Calculated properties

When a Bi_{C} center in cubic diamond (C) (q = +1) is calculated with r²SCAN, the Bi off-centering distance d_off is 0.00 Å.